First-principles data

According to DFT (r2SCAN), CsHf2(AsO4)3 in R-3c has a 4p orbital population per As atom (occupied states) of 1.1, an occupied As 4p band centre relative to the VBM of -4.48 eV, a 2p orbital population per O atom (occupied states) of 5.0 and an occupied O 2p band centre relative to the VBM of -2.00 eV.
According to DFT (r2SCAN), Hf2NbGe in P4/mmm, #123 has an atomic volume of 18.9 Å³/atom.
According to r2SCAN+U, LaBi3Cr4O12 in Pm, #6 has an electron band mass of 1.20 m0.
At the DFT (r2SCAN) level, YMn9Si2 in I41/amd shows an average QTAIM charge of Y of 1.69 e, an average QTAIM charge of Mn of 0.03 e and an average QTAIM charge of Si of -1.00 e.
According to DFT (r2SCAN), HfTiIr6 in P4/mmm, #123 has a reflectance (λ = 450 nm) of 63 %, a reflectance (λ = 550 nm) of 57 %, a reflectance (λ = 633 nm) of 50 % and a reflectance (λ = 650 nm) of 50 %.
At the DFT (r2SCAN) level, Nb4W3Cr in P4/mmm, #123 shows a first-neighbor distance r(Nb–Cr) of 2.73 Å and a first-neighbor distance r(Nb–W) of 2.78 Å.
At the DFT (r2SCAN) level, Cs2TiO2S in Cmcm, #63 shows an atomic volume of 23.2 Å³/atom.
According to DFT (r2SCAN), La2RhGe6 in P-3m1, #164 has an interband part of Im ε(ω) at a photon energy of 0.5 eV of 38, an interband part of Im ε(ω) at a photon energy of 0.75 eV of 39, an interband part of Im ε(ω) at a photon energy of 1 eV of 49, an interband part of Im ε(ω) at a photon energy of 1.25 eV of 44, an interband part of Im ε(ω) at a photon energy of 1.5 eV of 34 and an interband part of Im ε(ω) at a photon energy of 2 eV of 27.
At the r2SCAN+rVV10 level, Na3NdHo2Se6 in C2/m, #12 shows an atomic volume of 25.5 Å³/atom.
At the DFT (r2SCAN) level, Ba3SrNb2O9 in P63/mmc, #194 shows a calculated direct band gap of 3.94 eV.
According to DFT (r2SCAN), YRuIrSi2 in I-4m2, #119 has a 3p orbital population per Si atom (occupied states) of 2.8 and a centroid of the occupied Si 3p PDOS (E_F = 0) of -4.10 eV.
According to r2SCAN+rVV10, La6Sb2AsTe3 in C2/m, #12 has a ρλ product along the least favorable axis of 32.8 ×10⁻¹⁶ Ω m².